Simulation summary

Ir(C2H4)2(acac)/Ir(100), acac: acetylacetonate; rev-vdW-DF2; shortest Ir(adsorbate)–Ir(surface) bond length: 2.65 Å; minimum adsorbate–surface C–Ir distance: 2.10 Å; minimum adsorbate–surface H–Ir distance: 1.98 Å; minimum adsorbate–surface O–Ir distance: 2.04 Å; longest iridium-carbon bond length in the adsorbate: 2.21 Å; largest C-C bond length inside the adsorbate: 1.52 Å